Simulation summary

Formula & Space group & Case & Method & Remark & Lattice constant a [Å] & Lattice constant b [Å] & Lattice constant c [Å] & Mean distance from the doped site to its 3 nearest neighbours [Å] & Change in volume per atom [%] \\
\hline
VPd3Te8 & C2/m & P substituting for Te (site 1 of 3), 1 in 24 & r2SCAN & not the ground state & 10.99 & 8.034 & 8.830 & 2.394 & -0.996 \\